First-principles data

Q: What does DFT (LDA) give for Ta2MoRe (Fm-3m)?
A: The density of states within about 0.2 eV of the Fermi level is 0.485 states/eV per atom and the mean Fermi velocity is 7.002 10⁵ m/s.

Task: estimate the AM05 result for Hf1 Mo8 (I4/mmm).
Answer: density of states within about 0.2 eV of the Fermi level 0.520 states/eV per atom

Q: What does SG4 give for Pd1 Pt3 Sc4 (R-3m)?
A: The density of states within about 0.2 eV of the Fermi level is 0.625 states/eV per atom.

Task: estimate the DFT (r2SCAN) result for N4 U1 W1 (P4/mmm) ((001) plane strained biaxially by +1%).
Answer: density of states within about 0.2 eV of the Fermi level 0.316 states/eV per atom, energy relative to the unstrained cell 4.709 meV/atom and mean in-plane stress, positive in tension 6.711 GPa